Relaxed structures from a DFT study of Zn at the coincidence interface of Cu(111) with C-terminated 3C-SiC(-1-1-1)

They can include metastable forms and reference structures, such as a clean host or a free molecule. Learned potentials proposed many of the starting structures, and made any amorphous part.

A periodic cell (C36Cu90Si36Zn), relaxed in r2SCAN with the first 31 atoms held:
163
Lattice="8.8487 2.1895 0 -6.3205 6.5684 0 0 0 24.6943" pbc="T T T"
C 0.001 0.001 20.831
C 5.888 1.471 20.833
C -2.095 2.19 20.832
C 0.859 2.926 20.833
C 3.794 3.65 20.831
C -1.263 5.11 20.837
C 1.683 5.849 20.832
C 4.634 6.554 20.833
C -3.376 7.291 20.832
Si -0.4 1.711 21.481
Si 2.542 2.426 21.503
Si 5.48 3.178 21.503
Si -2.523 3.886 21.495
Si 0.427 4.63 21.495
Si 3.36 5.346 21.503
Si -4.638 6.063 21.481
Si -1.692 6.813 21.495
Si 1.25 7.556 21.481
Cu 0.001 0.001 23.526
Cu -1.202 2.199 23.702
Cu 1.297 2.203 23.661
Cu 3.759 2.185 23.695
Cu 6.296 2.212 23.661
Cu 2.542 4.413 23.695
Cu 5.08 4.353 23.695
Cu -3.814 6.512 23.702
Cu 3.789 6.536 23.661
Cu 1.228 6.618 23.702
Cu -2.509 4.327 23.794
Cu 0.038 4.422 23.794
Cu -1.317 6.581 23.794
Cu 2.541 1.448 1.089
Cu 0.019 1.452 1.051
Cu 5.061 1.482 1.111
Cu -1.248 3.647 1.12
Cu 1.284 3.637 1.11
Cu 3.795 3.65 1.109
Cu 6.329 3.665 1.091
Cu -5.069 5.828 1.051
Cu -2.534 5.829 1.12
Cu 2.515 5.836 1.09
Cu 5.04 5.83 1.11
Cu -0.001 5.853 1.121
Cu 1.264 8.047 1.052
Cu 1.272 0.722 3.132
Cu 7.598 2.924 3.134
Cu 2.529 7.301 3.134
Cu -2.524 2.924 3.163
Cu 0.016 2.909 3.154
Cu 2.545 2.909 3.162
Cu 5.069 2.933 3.164
Cu -3.798 5.105 3.155
Cu -1.257 5.109 3.168
Cu 1.27 5.104 3.163
Cu 3.786 5.107 3.165
Cu -2.515 7.3 3.163
Cu 0.012 7.311 3.157
Cu -1.254 2.189 5.213
Cu 1.281 2.18 5.212
Cu 3.816 2.188 5.222
Cu 6.339 2.197 5.215
Cu -2.522 4.383 5.219
Cu 0.008 4.372 5.218
Cu 2.537 4.368 5.224
Cu 5.064 4.387 5.223
Cu -6.308 6.567 5.204
Cu -3.779 6.566 5.209
Cu -1.246 6.569 5.22
Cu 1.277 6.566 5.215
Cu 3.795 6.568 5.216
Cu 0.01 1.454 7.266
Cu 2.554 1.452 7.27
Cu 5.088 1.458 7.284
Cu -1.261 3.649 7.284
Cu 1.268 3.636 7.276
Cu 3.813 3.648 7.285
Cu 6.331 3.654 7.282
Cu -5.041 5.839 7.268
Cu -2.506 5.845 7.282
Cu 0.021 5.826 7.284
Cu 2.543 5.826 7.28
Cu 5.065 5.847 7.284
Cu 1.286 8.023 7.27
Cu 1.275 0.73 9.335
Cu -0.029 2.9 9.342
Cu 7.596 2.906 9.335
Cu -3.763 5.146 9.34
Cu 0.053 7.272 9.342
Cu 2.561 7.289 9.336
Cu -2.545 2.935 9.356
Zn 2.549 2.908 9.376
Cu 5.096 2.919 9.362
Cu -1.241 5.104 9.355
Cu 1.284 5.076 9.357
Cu 3.814 5.12 9.361
Cu -2.465 7.307 9.359
Cu -1.368 2.149 11.382
Cu 6.33 2.072 11.388
Cu 1.173 2.237 11.401
Cu -0.033 4.343 11.442
Cu -2.502 4.442 11.436
Cu -1.186 6.528 11.441
Cu 1.376 6.481 11.383
Cu -6.307 6.562 11.352
Cu 3.918 6.618 11.386
Cu -3.746 6.687 11.383
Cu 3.805 2.2 11.503
Cu 2.578 4.384 11.495
Cu 5.07 4.355 11.481
C 3.794 3.653 13.241
C -1.26 5.113 13.232
C 0.002 0.005 13.333
C 2.96 0.751 13.287
C 0.829 2.931 13.288
C -4.197 4.394 13.287
C 6.726 4.382 13.283
C 1.699 5.828 13.289
C -0.417 8.014 13.286
Si -0.429 1.704 13.882
Si 2.519 2.446 13.88
Si 5.479 3.153 13.876
Si -2.522 3.894 13.892
Si 0.425 4.631 13.895
Si 3.387 5.362 13.878
Si -4.631 6.096 13.88
Si -1.686 6.814 13.894
Si 1.275 7.539 13.88
C -0.425 1.71 15.793
C 2.529 2.442 15.785
C 5.476 3.162 15.783
C -2.522 3.9 15.792
C 0.419 4.627 15.794
C 3.379 5.354 15.785
C -4.627 6.089 15.793
C -1.682 6.81 15.793
C 1.266 7.538 15.793
Si 1.263 1.222 16.409
Si 4.213 1.948 16.411
Si 7.165 2.676 16.409
Si -0.84 3.409 16.421
Si 2.109 4.143 16.412
Si 5.062 4.867 16.411
Si -2.948 5.598 16.42
Si 0.002 6.329 16.421
Si 2.955 7.06 16.409
C 1.266 1.22 18.308
C 4.211 1.947 18.308
C 7.164 2.678 18.307
C -0.837 3.41 18.315
C 2.11 4.143 18.309
C 5.062 4.864 18.308
C -2.948 5.593 18.314
C -0.002 6.33 18.315
C 2.953 7.057 18.307
Si 0.002 0.002 18.927
Si 5.897 1.466 18.936
Si -2.099 2.192 18.936
Si 0.85 2.923 18.936
Si 3.794 3.651 18.935
Si -1.262 5.111 18.945
Si 1.684 5.846 18.936
Si 4.635 6.565 18.936
Si -3.372 7.295 18.936

A periodic cell (C36Cu90Si36Zn), relaxed in r2SCAN with the first 31 atoms held:
163
Lattice="8.8487 2.1895 0 -6.3205 6.5684 0 0 0 24.6943" pbc="T T T"
C 0.001 0.001 20.831
C 5.888 1.471 20.833
C -2.095 2.19 20.832
C 0.859 2.926 20.833
C 3.794 3.65 20.831
C -1.263 5.11 20.837
C 1.683 5.849 20.832
C 4.634 6.554 20.833
C -3.376 7.291 20.832
Si -0.4 1.711 21.481
Si 2.542 2.426 21.503
Si 5.48 3.178 21.503
Si -2.523 3.886 21.495
Si 0.427 4.63 21.495
Si 3.36 5.346 21.503
Si -4.638 6.063 21.481
Si -1.692 6.813 21.495
Si 1.25 7.556 21.481
Cu 0.001 0.001 23.526
Cu -1.202 2.199 23.702
Cu 1.297 2.203 23.661
Cu 3.759 2.185 23.695
Cu 6.296 2.212 23.661
Cu 2.542 4.413 23.695
Cu 5.08 4.353 23.695
Cu -3.814 6.512 23.702
Cu 3.789 6.536 23.661
Cu 1.228 6.618 23.702
Cu -2.509 4.327 23.794
Cu 0.038 4.422 23.794
Cu -1.317 6.581 23.794
Cu 2.541 1.448 1.09
Cu 0.02 1.452 1.05
Cu 5.061 1.482 1.111
Cu -1.248 3.647 1.12
Cu 1.284 3.637 1.11
Cu 3.795 3.651 1.109
Cu 6.329 3.665 1.09
Cu -5.069 5.828 1.051
Cu -2.534 5.829 1.12
Cu 2.515 5.836 1.091
Cu 5.04 5.831 1.111
Cu -0.001 5.852 1.121
Cu 1.265 8.047 1.052
Cu 1.273 0.723 3.132
Cu 7.599 2.924 3.131
Cu 2.53 7.301 3.135
Cu -2.525 2.922 3.163
Cu 0.015 2.908 3.153
Cu 2.545 2.909 3.163
Cu 5.07 2.932 3.164
Cu -3.798 5.106 3.156
Cu -1.256 5.108 3.169
Cu 1.27 5.103 3.165
Cu 3.786 5.107 3.166
Cu -2.514 7.3 3.162
Cu 0.013 7.31 3.155
Cu -1.254 2.188 5.213
Cu 1.279 2.182 5.212
Cu 3.816 2.188 5.222
Cu 6.342 2.196 5.211
Cu -2.523 4.379 5.216
Cu 0.009 4.369 5.221
Cu 2.536 4.368 5.228
Cu 5.062 4.384 5.226
Cu -6.306 6.568 5.203
Cu -3.778 6.569 5.21
Cu -1.244 6.568 5.217
Cu 1.279 6.565 5.216
Cu 3.796 6.568 5.217
Cu 0.011 1.456 7.267
Cu 2.548 1.463 7.269
Cu 5.093 1.461 7.276
Cu -1.261 3.645 7.285
Cu 1.273 3.634 7.286
Cu 3.807 3.646 7.292
Cu 6.33 3.653 7.281
Cu -5.04 5.841 7.266
Cu -2.505 5.838 7.272
Cu 0.025 5.824 7.283
Cu 2.544 5.825 7.283
Cu 5.064 5.843 7.287
Cu 1.289 8.024 7.268
Cu 1.27 0.738 9.335
Cu -0.014 2.898 9.34
Cu 7.592 2.908 9.332
Cu -3.769 5.132 9.343
Cu 0.066 7.27 9.342
Cu 2.565 7.288 9.335
Cu -2.54 2.934 9.357
Cu 2.542 2.918 9.363
Cu 5.085 2.933 9.362
Cu -1.233 5.095 9.359
Cu 1.291 5.067 9.358
Cu 3.808 5.107 9.363
Zn -2.474 7.314 9.368
Cu -1.362 2.149 11.381
Cu 6.328 2.072 11.387
Cu 1.188 2.245 11.39
Cu -0.026 4.337 11.441
Cu -2.5 4.439 11.441
Cu 1.379 6.476 11.381
Cu -6.308 6.561 11.35
Cu 3.916 6.612 11.389
Cu -3.757 6.678 11.394
Cu 3.792 2.204 11.501
Cu 2.582 4.377 11.479
Cu 5.072 4.352 11.481
Cu -1.173 6.522 11.459
C 3.795 3.654 13.241
C -1.261 5.114 13.236
C 0.002 0.005 13.332
C 2.96 0.752 13.288
C 0.828 2.932 13.283
C -4.197 4.395 13.289
C 6.726 4.383 13.282
C 1.698 5.829 13.288
C -0.418 8.014 13.286
Si -0.429 1.705 13.879
Si 2.518 2.448 13.878
Si 5.478 3.154 13.876
Si -2.523 3.895 13.894
Si 0.425 4.632 13.895
Si 3.386 5.362 13.877
Si -4.632 6.097 13.883
Si -1.688 6.815 13.898
Si 1.274 7.539 13.88
C -0.425 1.711 15.792
C 2.529 2.443 15.784
C 5.475 3.163 15.783
C -2.522 3.9 15.793
C 0.419 4.628 15.794
C 3.379 5.354 15.784
C -4.627 6.09 15.794
C -1.682 6.811 15.795
C 1.266 7.539 15.793
Si 1.263 1.223 16.409
Si 4.212 1.949 16.412
Si 7.165 2.677 16.408
Si -0.84 3.409 16.421
Si 2.109 4.144 16.412
Si 5.061 4.867 16.411
Si -2.948 5.599 16.421
Si 0.002 6.33 16.421
Si 2.955 7.06 16.409
C 1.266 1.22 18.307
C 4.211 1.947 18.308
C 7.164 2.678 18.307
C -0.837 3.41 18.315
C 2.11 4.143 18.309
C 5.062 4.865 18.308
C -2.948 5.593 18.315
C -0.002 6.33 18.315
C 2.952 7.057 18.307
Si 0.002 0.002 18.927
Si 5.897 1.466 18.936
Si -2.099 2.192 18.936
Si 0.85 2.923 18.936
Si 3.794 3.652 18.936
Si -1.262 5.111 18.945
Si 1.684 5.846 18.937
Si 4.635 6.565 18.936
Si -3.373 7.295 18.936

A periodic cell (C36Cu90Si36Zn), relaxed in r2SCAN with the first 31 atoms held:
163
Lattice="8.8487 2.1895 0 -6.3205 6.5684 0 0 0 24.6943" pbc="T T T"
C 0.001 0.001 20.831
C 5.888 1.471 20.833
C -2.095 2.19 20.832
C 0.859 2.926 20.833
C 3.794 3.65 20.831
C -1.263 5.11 20.837
C 1.683 5.849 20.832
C 4.634 6.554 20.833
C -3.376 7.291 20.832
Si -0.4 1.711 21.481
Si 2.542 2.426 21.503
Si 5.48 3.178 21.503
Si -2.523 3.886 21.495
Si 0.427 4.63 21.495
Si 3.36 5.346 21.503
Si -4.638 6.063 21.481
Si -1.692 6.813 21.495
Si 1.25 7.556 21.481
Cu 0.001 0.001 23.526
Cu -1.202 2.199 23.702
Cu 1.297 2.203 23.661
Cu 3.759 2.185 23.695
Cu 6.296 2.212 23.661
Cu 2.542 4.413 23.695
Cu 5.08 4.353 23.695
Cu -3.814 6.512 23.702
Cu 3.789 6.536 23.661
Cu 1.228 6.618 23.702
Cu -2.509 4.327 23.794
Cu 0.038 4.422 23.794
Cu -1.317 6.581 23.794
Cu 0.019 1.454 1.05
Cu 2.541 1.45 1.091
Cu 5.061 1.485 1.111
Cu -1.248 3.648 1.12
Cu 1.284 3.639 1.11
Cu 3.795 3.653 1.11
Cu 6.328 3.667 1.091
Cu -5.069 5.83 1.05
Cu -2.534 5.831 1.12
Cu 2.515 5.838 1.091
Cu 5.039 5.833 1.111
Cu -0.001 5.854 1.12
Cu 1.264 8.049 1.051
Cu 1.272 0.727 3.131
Cu 7.597 2.926 3.131
Cu 2.53 7.305 3.132
Cu -2.526 2.926 3.164
Cu 0.015 2.911 3.154
Cu 2.544 2.912 3.165
Cu 5.068 2.936 3.166
Cu -3.798 5.111 3.155
Cu -1.256 5.111 3.167
Cu 1.271 5.106 3.163
Cu 3.786 5.111 3.166
Cu -2.515 7.304 3.163
Cu 0.012 7.314 3.154
Cu 0.012 0.004 5.202
Cu -1.257 2.189 5.21
Cu 1.279 2.185 5.216
Cu 3.814 2.194 5.227
Cu 6.337 2.199 5.214
Cu -2.522 4.388 5.217
Cu 0.01 4.374 5.218
Cu 2.537 4.374 5.229
Cu 5.061 4.39 5.227
Cu -3.781 6.577 5.21
Cu -1.244 6.573 5.216
Cu 1.281 6.571 5.21
Cu 3.797 6.575 5.216
Cu 0.009 1.46 7.267
Cu 2.55 1.468 7.281
Cu 5.085 1.465 7.285
Cu -1.261 3.646 7.273
Cu 1.275 3.64 7.285
Cu 3.807 3.651 7.296
Cu 6.327 3.656 7.283
Cu -5.042 5.85 7.266
Cu 0.029 5.835 7.271
Cu 2.545 5.833 7.282
Cu -2.513 5.856 7.272
Cu 5.063 5.851 7.285
Cu 1.286 8.029 7.266
Cu 1.281 0.745 9.334
Cu -0.008 2.899 9.341
Cu 7.594 2.916 9.334
Cu -3.78 5.149 9.342
Cu 0.055 7.291 9.341
Cu 2.56 7.298 9.334
Cu -2.547 2.93 9.36
Cu 2.548 2.918 9.363
Cu 5.079 2.926 9.363
Zn -1.244 5.114 9.361
Cu 1.3 5.076 9.358
Cu 3.809 5.113 9.363
Cu -2.485 7.333 9.36
Cu -6.304 6.571 11.349
Cu 6.331 2.086 11.389
Cu -1.361 2.158 11.385
Cu 1.191 2.255 11.39
Cu 1.374 6.487 11.383
Cu 3.913 6.62 11.388
Cu -3.747 6.695 11.384
Cu 3.794 2.217 11.482
Cu -0.029 4.349 11.454
Cu -2.508 4.449 11.453
Cu 2.577 4.387 11.48
Cu 5.07 4.361 11.484
Cu -1.188 6.548 11.457
C 3.796 3.652 13.237
C -1.26 5.112 13.235
C 0.003 0.003 13.331
C 2.96 0.749 13.288
C 0.829 2.931 13.285
C -4.195 4.393 13.288
C 6.727 4.381 13.285
C 1.699 5.828 13.288
C -0.417 8.013 13.284
Si -0.428 1.703 13.88
Si 2.52 2.445 13.875
Si 5.479 3.151 13.875
Si -2.522 3.893 13.897
Si 0.426 4.63 13.898
Si 3.387 5.361 13.876
Si -4.63 6.095 13.88
Si -1.687 6.814 13.897
Si 1.275 7.539 13.88
C -0.425 1.71 15.792
C 2.53 2.442 15.783
C 5.476 3.162 15.782
C -2.522 3.899 15.794
C 0.419 4.627 15.795
C 3.379 5.353 15.783
C -4.627 6.088 15.793
C -1.682 6.81 15.795
C 1.266 7.538 15.793
Si 1.264 1.222 16.408
Si 4.212 1.948 16.411
Si 7.165 2.676 16.408
Si -0.839 3.408 16.422
Si 2.11 4.142 16.412
Si 5.062 4.866 16.411
Si -2.948 5.598 16.421
Si 0.003 6.329 16.422
Si 2.955 7.059 16.408
C 1.266 1.22 18.307
C 4.211 1.946 18.308
C 7.164 2.677 18.307
C -0.837 3.409 18.315
C 2.11 4.142 18.309
C 5.062 4.864 18.308
C -2.948 5.593 18.315
C -0.001 6.33 18.315
C 2.953 7.056 18.307
Si 0.002 0.002 18.927
Si 5.897 1.466 18.936
Si -2.099 2.191 18.936
Si 0.851 2.922 18.936
Si 3.794 3.651 18.936
Si -1.262 5.111 18.945
Si 1.685 5.846 18.936
Si 4.635 6.564 18.936
Si -3.372 7.295 18.936

A periodic cell (C36Cu90Si36Zn), relaxed in r2SCAN with the first 31 atoms held:
163
Lattice="8.8487 2.1895 0 -6.3205 6.5684 0 0 0 24.6943" pbc="T T T"
C 0.001 0.001 20.831
C 5.888 1.471 20.833
C -2.095 2.19 20.832
C 0.859 2.926 20.833
C 3.794 3.65 20.831
C -1.263 5.11 20.837
C 1.683 5.849 20.832
C 4.634 6.554 20.833
C -3.376 7.291 20.832
Si -0.4 1.711 21.481
Si 2.542 2.426 21.503
Si 5.48 3.178 21.503
Si -2.523 3.886 21.495
Si 0.427 4.63 21.495
Si 3.36 5.346 21.503
Si -4.638 6.063 21.481
Si -1.692 6.813 21.495
Si 1.25 7.556 21.481
Cu 0.001 0.001 23.526
Cu -1.202 2.199 23.702
Cu 1.297 2.203 23.661
Cu 3.759 2.185 23.695
Cu 6.296 2.212 23.661
Cu 2.542 4.413 23.695
Cu 5.08 4.353 23.695
Cu -3.814 6.512 23.702
Cu 3.789 6.536 23.661
Cu 1.228 6.618 23.702
Cu -2.509 4.327 23.794
Cu 0.038 4.422 23.794
Cu -1.317 6.581 23.794
Cu 0.021 1.451 1.05
Cu -5.068 5.826 1.05
Cu 2.543 1.446 1.09
Cu 5.062 1.481 1.112
Cu -1.247 3.645 1.12
Cu 1.286 3.635 1.109
Cu 3.797 3.649 1.109
Cu 6.33 3.664 1.091
Cu -2.533 5.828 1.121
Cu 2.516 5.834 1.089
Cu 5.041 5.829 1.11
Cu 0 5.851 1.121
Cu 1.265 8.046 1.052
Cu 1.274 0.719 3.131
Cu 7.599 2.921 3.132
Cu 2.53 7.297 3.131
Cu -2.523 2.921 3.163
Cu 0.018 2.905 3.152
Cu 2.547 2.906 3.163
Cu 5.072 2.93 3.166
Cu -3.796 5.105 3.155
Cu -1.254 5.106 3.169
Cu 1.273 5.1 3.162
Cu 3.789 5.105 3.164
Cu -2.513 7.298 3.165
Cu 0.014 7.307 3.157
Cu -1.253 2.184 5.209
Cu 1.284 2.176 5.211
Cu 3.819 2.186 5.227
Cu 6.34 2.191 5.216
Cu -2.521 4.382 5.217
Cu 0.013 4.366 5.217
Cu 2.542 4.365 5.223
Cu 5.066 4.384 5.225
Cu -6.307 6.56 5.198
Cu -3.777 6.567 5.214
Cu -1.243 6.565 5.222
Cu 1.28 6.56 5.214
Cu 3.798 6.566 5.215
Cu 0.014 1.442 7.253
Cu 2.558 1.456 7.28
Cu 5.089 1.454 7.289
Cu -1.263 3.646 7.274
Cu 1.285 3.632 7.274
Cu 3.814 3.643 7.293
Cu 6.331 3.648 7.282
Cu -5.038 5.837 7.266
Cu -2.504 5.843 7.285
Cu 0.026 5.821 7.283
Cu 2.547 5.821 7.279
Cu 5.066 5.845 7.284
Cu 1.288 8.015 7.268
Cu 1.294 0.725 9.335
Zn -0.011 2.897 9.345
Cu 7.592 2.891 9.335
Cu -3.761 5.136 9.341
Cu 0.053 7.265 9.343
Cu 2.568 7.286 9.333
Cu -2.554 2.928 9.36
Cu 2.567 2.905 9.362
Cu 5.085 2.914 9.364
Cu -1.243 5.11 9.36
Cu 1.3 5.074 9.357
Cu 3.81 5.104 9.359
Cu -2.471 7.312 9.361
Cu -1.369 2.136 11.391
Cu 6.33 2.067 11.388
Cu 1.204 2.235 11.4
Cu -2.497 4.435 11.441
Cu -1.183 6.524 11.446
Cu 1.379 6.477 11.382
Cu -6.301 6.559 11.352
Cu 3.921 6.609 11.384
Cu -3.74 6.676 11.384
Cu 3.797 2.196 11.485
Cu -0.021 4.338 11.457
Cu 5.068 4.345 11.481
Cu 2.584 4.376 11.477
C 3.796 3.654 13.238
C -1.261 5.114 13.235
C 0.002 0.006 13.333
C 2.959 0.751 13.286
C 0.828 2.933 13.283
C -4.197 4.395 13.287
C 6.726 4.383 13.288
C 1.698 5.829 13.289
C -0.417 8.015 13.285
Si -0.429 1.705 13.882
Si 2.52 2.447 13.875
Si 5.479 3.153 13.876
Si -2.523 3.895 13.895
Si 0.425 4.632 13.898
Si 3.387 5.362 13.876
Si -4.631 6.097 13.88
Si -1.687 6.815 13.894
Si 1.274 7.54 13.881
C -0.425 1.711 15.793
C 2.529 2.443 15.783
C 5.475 3.162 15.783
C -2.522 3.9 15.794
C 0.419 4.628 15.795
C 3.379 5.354 15.783
C -4.627 6.09 15.793
C -1.682 6.811 15.793
C 1.266 7.539 15.793
Si 1.264 1.223 16.409
Si 4.212 1.949 16.411
Si 7.164 2.677 16.409
Si -0.84 3.409 16.422
Si 2.11 4.143 16.412
Si 5.061 4.867 16.411
Si -2.948 5.599 16.421
Si 0.002 6.33 16.421
Si 2.955 7.06 16.408
C 1.266 1.22 18.307
C 4.21 1.947 18.308
C 7.164 2.678 18.307
C -0.837 3.41 18.315
C 2.11 4.143 18.309
C 5.062 4.865 18.308
C -2.948 5.594 18.315
C -0.002 6.33 18.315
C 2.953 7.057 18.307
Si 0.002 0.002 18.927
Si 5.897 1.467 18.936
Si -2.099 2.192 18.936
Si 0.85 2.923 18.936
Si 3.794 3.651 18.935
Si -1.262 5.111 18.945
Si 1.684 5.846 18.936
Si 4.635 6.565 18.936
Si -3.372 7.295 18.936

A slab (C36Cu91Si36Zn, net moment 6 μB), relaxed in r2SCAN with the first 31 atoms held:
164
Lattice="8.8487 2.1895 0 -6.3205 6.5684 0 0 0 35.66" pbc="T T F"
C 0.001 0 13.914
C 5.888 1.47 13.917
C -2.095 2.189 13.915
C 0.859 2.925 13.917
C 3.794 3.649 13.915
C -1.263 5.109 13.92
C 1.683 5.848 13.915
C 4.634 6.553 13.917
C -3.376 7.29 13.915
Si -0.4 1.71 14.564
Si 2.542 2.425 14.586
Si 5.479 3.177 14.586
Si -2.523 3.885 14.578
Si 0.427 4.629 14.578
Si 3.36 5.345 14.586
Si -4.638 6.062 14.564
Si -1.692 6.812 14.578
Si 1.25 7.555 14.564
Cu 0.001 0 16.609
Cu 1.297 2.202 16.744
Cu 6.296 2.211 16.744
Cu 3.789 6.535 16.744
Cu -1.202 2.198 16.786
Cu 3.759 2.184 16.779
Cu 2.542 4.412 16.779
Cu 5.08 4.352 16.779
Cu -3.814 6.511 16.786
Cu 1.227 6.617 16.786
Cu -2.509 4.326 16.877
Cu 0.038 4.421 16.877
Cu -1.317 6.58 16.877
Zn 5.058 4.867 5.059
C 3.831 3.686 6.346
C 6.693 4.394 6.347
C 4.65 6.519 6.346
C 0.002 0.001 6.488
C 2.951 0.731 6.488
C 5.898 1.468 6.542
C 0.844 2.921 6.488
C -1.269 5.103 6.542
C 1.696 5.837 6.541
Si -0.476 1.72 6.855
Si 2.572 2.474 6.855
Si 0.424 4.619 6.946
Si -4.619 6.026 6.855
Si -1.688 6.813 6.946
Si 1.269 7.545 6.944
Si 5.474 3.18 6.984
Si -2.539 3.88 6.985
Si 3.39 5.348 6.984
C -0.429 1.706 8.839
C 2.536 2.441 8.84
C -4.631 6.073 8.839
C 5.478 3.163 8.901
C -2.526 3.891 8.902
C 0.424 4.622 8.893
C 3.375 5.352 8.901
C -1.687 6.812 8.893
C 1.267 7.543 8.892
Si 1.266 1.217 9.432
Si 4.208 1.952 9.486
Si 7.167 2.684 9.484
Si -0.842 3.399 9.487
Si 2.114 4.132 9.486
Si 5.059 4.865 9.509
Si -2.956 5.592 9.487
Si 0 6.327 9.493
Si 2.959 7.058 9.484
C 1.266 1.216 11.367
C 4.208 1.946 11.396
C 7.168 2.679 11.394
C -0.835 3.404 11.396
C 2.11 4.136 11.396
C 5.061 4.863 11.409
C -2.952 5.593 11.396
C -0.001 6.329 11.398
C 2.953 7.058 11.394
Si 0.005 0.004 11.998
Si 5.897 1.467 12.01
Si -2.098 2.19 12.015
Si 0.851 2.915 12.007
Si 3.793 3.648 12.016
Si -1.264 5.108 12.016
Si 1.685 5.843 12.01
Si 4.634 6.565 12.015
Si -3.376 7.294 12.007
Cu 0.017 1.45 18.831
Cu -5.07 5.825 18.83
Cu 1.263 8.044 18.831
Cu 2.538 1.446 18.869
Cu 5.059 1.477 18.89
Cu -1.25 3.643 18.9
Cu 1.282 3.635 18.889
Cu 3.793 3.646 18.887
Cu 6.326 3.66 18.869
Cu -2.536 5.825 18.9
Cu -0.003 5.849 18.901
Cu 2.515 5.834 18.87
Cu 5.039 5.827 18.889
Cu 1.262 0.717 20.914
Cu -2.532 2.915 20.943
Cu 0.008 2.904 20.936
Cu 2.535 2.904 20.943
Cu 5.059 2.923 20.944
Cu 7.589 2.917 20.915
Cu -3.807 5.1 20.935
Cu 1.263 5.1 20.945
Cu 3.78 5.1 20.943
Cu -2.527 7.292 20.944
Cu 0.002 7.304 20.938
Cu 2.521 7.296 20.915
Cu -1.265 5.102 20.951
Cu -1.268 2.178 22.995
Cu 1.261 2.172 22.996
Cu 3.792 2.177 23.004
Cu 6.32 2.184 22.997
Cu -2.538 4.37 23
Cu -0.006 4.365 23
Cu 2.52 4.363 23.004
Cu 5.049 4.372 23.004
Cu -3.8 6.556 22.995
Cu -1.266 6.56 23
Cu 1.259 6.559 22.995
Cu 3.779 6.557 22.996
Cu 2.523 8.746 22.99
Cu -0.008 1.447 25.062
Cu 2.521 1.447 25.064
Cu 5.051 1.448 25.064
Cu -1.274 3.637 25.063
Cu 1.253 3.634 25.064
Cu 3.783 3.637 25.065
Cu 6.312 3.639 25.063
Cu -5.066 5.827 25.061
Cu -2.537 5.828 25.063
Cu -0.008 5.826 25.063
Cu 2.518 5.825 25.063
Cu 5.045 5.83 25.063
Cu 1.257 8.017 25.062
Cu 1.253 0.71 27.119
Cu -2.542 2.901 27.12
Cu -0.014 2.899 27.12
Cu 2.515 2.9 27.12
Cu 5.045 2.9 27.12
Cu 7.572 2.901 27.119
Cu -3.803 5.092 27.12
Cu -1.276 5.089 27.121
Cu 1.252 5.088 27.121
Cu 3.78 5.091 27.12
Cu -2.537 7.28 27.121
Cu -0.01 7.278 27.121
Cu 2.516 7.279 27.119
Cu -1.278 2.168 29.162
Cu 1.251 2.169 29.162
Cu 3.78 2.169 29.162
Cu 6.308 2.167 29.161
Cu -2.54 4.359 29.163
Cu -0.013 4.357 29.164
Cu 2.516 4.358 29.163
Cu 5.043 4.358 29.162
Cu -3.804 6.549 29.162
Cu -1.275 6.547 29.164
Cu 1.253 6.546 29.163
Cu 3.781 6.549 29.162
Cu 2.516 8.737 29.161
